{"compound": "amorphous InGaZnO4 (cooled at 270 K/ps)", "system": "In atom (bonded to 6 O; 3.42 Å from the defect) at interstitial H (charge -1; as a hydroxyl; nearest metals In at 2.6 Å, In at 2.7 Å, Ga at 2.8 Å, In at 2.8 Å and In at 3.0 Å)", "method": "LAK on r2SCAN geometries", "remark": "such values missed their lab check, which had only other elements; a learned potential made the glass; metals trap two of the electrons, and in HSE06 such forms are almost never as stable as charge +1; includes a lasting rearrangement of the glass", "¹¹⁵In NMR quadrupolar coupling parameter C_Q [MHz]": -304}